Calculated properties

Q: What does GGA-PBEsol give for Ga5NiTaTi in P4/mmm, No. 123?
A: The volume is 14.8 Å³ per atom.

Task: estimate the GGA-PBEsol result for CrNb2HfC4 in C2/m, No. 12.
Answer: volume 10.7 Å³ per atom